DFT results

Formula & Space group & Functional & Spin moment of Ce [μB] & measured \\
\hline
CeWO$_4$Cl & Pc & DFT (r2SCAN) & 0.95 & - \\
CeVO$_4$ & I4$_1$/amd & rev-vdW-DF2 & 0.72 & - \\
CeRu₄Sb₁₂ & Im3̄ & DFT (PBE) & 0.65 & - \\
monazite-type CePO$_4$ & - & r2SCANh & 0.95 & - \\
CeB6 & Pm-3m & optB88-vdW & 0.83 & ordered moment = 0.7 μB (CaB6 type, for Ce, 1.3 K) \\
filled skutterudite CeFe4P12 & Im-3 & r2SCAN+D3 & 0.00 & - \\
Ce$_2$O$_3$ & P$\bar{3}$m1 & MS2 & 0.89 & - \\
C15 Laves phase CeIr$_2$ & - & AM05 & 0.00 & - \\